## Au2Mg [P6_3/mmc]
PBEsol results
density of states within about 0.2 eV of the Fermi level: 0.301 states/eV per atom

## V2Cu5Pd [P-4m2]
mBEEF results
volume: 12.3 Å³/atom

## TaMo3Ru10Co2 [I4/mmm], under an applied pressure of 10 GPa
PBEsol results
volume: 13.1 Å³/atom

## Fe4Ti3Si [Im-3m]
MS2 results
density of states within about 0.2 eV of the Fermi level: 0.092 states/eV per atom